{"compound": "P63mc AlN(10-10) on Pnma Mg2SiO4(100)", "method": "r2SCAN+rVV10 with HSE06 band edges", "band offset VBM(AlN) − VBM(Mg2SiO4) [eV]": 1.93, "band offset CBM(AlN) − CBM(Mg2SiO4) [eV]": 0.793}